When monoclinic Ga<sub>3</sub>InNSb<sub>3</sub> in Cm is calculated with r2SCAN, the cell volume per atom is 23.1 Å³/atom.
We ran r2SCAN+D3(BJ) on AgZn2AlSe2S2 in Fmm2 and found that its cell volume per atom is 21.6 Å³/atom.